Calculated properties

RPBE run on Ni diffusion along the Σ5 (210)[001] symmetric tilt grain boundary in fcc Ag (remark: the same calculation in r2SCAN missed its lab check) finished: energy of the substitutional Ni above the most stable state of Ni there = 0.00 eV, energy of the pair of substitutional Ni and a vacancy on Ag sites above the most stable state of Ni there = 0.04 eV
r2SCAN meta-GGA run on GB diffusion of Ni in the Σ5 (210)[001] symmetric tilt GB of fcc Cu (remark: this method missed its lab check) finished: energy of the substitutional Ni above the most stable state of Ni there = 0.00 eV, energy of the pair of substitutional Ni and a vacancy on Cu sites above the most stable state of Ni there = 0.46 eV, energy of the Ni interstitial or interstitialcy above the most stable state of Ni there = 0.30 eV